formula & symmetry & case & functional & result \\
\hline
CsUAuTe3 & No. 63 & (010) plane strained biaxially by +1.2% & HSEsol & highest spin moment of any atom 2.056 μB \\
Fe8Pt & I4/mmm & spins ferromagnetic & SOGGA & DOS near E_F (about ±0.2 eV) 0.675 states/eV per atom; electron spin polarization in an energy window around E_F -15.43 %; highest spin moment of any atom 2.633 μB \\